{"compound": "non-crystalline In-Zn oxide of metal composition In:Zn = 5:1", "system": "In atom (bonded to 6 O at 2.04 to 2.44 Å), no defects, quench #7", "method": "r2SCAN with semicore states", "remark": "such values missed their lab check, which had only other elements; a learned potential made the glass", "quadrupole coupling constant C_Q of ¹¹⁵In [MHz]": -392}
{"compound": "non-crystalline In-Ga oxide of metal composition In:Ga = 2:1", "system": "In atom (bonded to 5 O; 2.89 Å from the defect) at interstitial H (charge -1; as a hydroxyl; nearest metals In at 2.8 Å, In at 2.9 Å, Ga at 2.9 Å, In at 3.0 Å and In at 3.1 Å)", "method": "HSE06 on r2SCAN geometries", "remark": "such values missed their lab check, which had only other elements; a learned potential made the glass; metals trap two of the electrons, and in HSE06 such forms are almost never as stable as charge +1; includes a lasting rearrangement of the glass", "quadrupole coupling constant C_Q of ¹¹⁵In [MHz]": -216}
{"compound": "amorphous In-Zn oxide (In:Zn = 2:1)", "system": "In atom (bonded to 5 O; 2.61 Å from the defect) at interstitial H (charge +1; as a hydroxyl; nearest metals Zn at 2.4 Å, In at 2.6 Å, In at 2.8 Å, In at 2.8 Å and In at 3.4 Å)", "method": "r²SCAN", "remark": "such values missed their lab check, which had only other elements; a learned potential made the glass; includes a lasting rearrangement of the glass", "quadrupole coupling constant C_Q of ¹¹⁵In [MHz]": 261, "quadrupolar asymmetry": 0.29}
{"compound": "amorphous In-Ga-Zn-O (In:Ga:Zn = 2:3:1)", "system": "In atom (with a share of the trapped electrons; neighbours O at 2.10, 2.13 and 2.16 Å; nearest metal Ga at 2.65 Å; 1.34 Å from the defect) at an O vacancy (charge 0; the missing O was bonded to 1 In and 2 Ga; nearest metals In at 1.3 Å, Ga at 1.8 Å, Ga at 2.4 Å, In at 3.3 Å and Zn at 3.5 Å)", "method": "HSE06 on r2SCAN geometries", "remark": "such values missed their lab check, which had only other elements; a learned potential made the glass; the sign means little, as η is near 1", "quadrupole coupling constant C_Q of ¹¹⁵In [MHz]": -302, "quadrupolar asymmetry": 0.94}